Simulation summary

TlSbTe2 (thallium antimony telluride) (C2/m, #12) / PBEsol (remark: doubtful: it relaxed to a cell whose proportions differ from the given one's by over 8%) / bulk modulus K 36 GPa
MoTa4 (I4/m, #87) / PET-OMAD-S (machine-learned potential) / bulk modulus K 190 GPa
SrGeS3 (Pm-3m) / r2SCAN / bulk modulus K 68 GPa
BiInO4 (Cmmm, #65) / MACE-MPA-0 (machine-learned potential) / bulk modulus K 126 GPa
RhCo3 (P63/mmc) / r2SCAN / bulk modulus K 231 GPa
ordered SbTeSe0.5S0.5 (P-1, #2) / r2SCAN (remark: doubtful: this method may have relaxed the cell to another structure than the given one) / bulk modulus K 11 GPa
Cu7Au3 (C2/m, #12) / PET-OMat-S (machine-learned potential) / bulk modulus K 140 GPa
BaSb2 (I41/amd, #141) / PBEsol / bulk modulus K 45 GPa